Task: estimate the PET-MAD-S 1.6 (machine-learned potential) result for tetragonal ordered CdSe0.5Te0.5 in P-4m2 (+2% isotropic strain within the (001) plane) (remark: without LO-TO splitting).
Answer: highest zone-center phonon 158 cm⁻¹

Task: estimate the PET-OMat-S (machine-learned potential) result for tetragonal Y3V3Tl2C2 in P-4m2 (remark: without LO-TO splitting).
Answer: highest zone-center phonon 609 cm⁻¹

Q: What does DFT (PBEsol) give for tetragonal HfZr2TiO8 in I-42m (-2% isotropic strain within the (110) plane) (remark: without LO-TO splitting)?
A: The highest zone-center phonon is 739 cm⁻¹.

Q: What does DFT (PBEsol) give for Ti2N2O in Cmc21?
A: The volume is 16.2 Å³ per atom.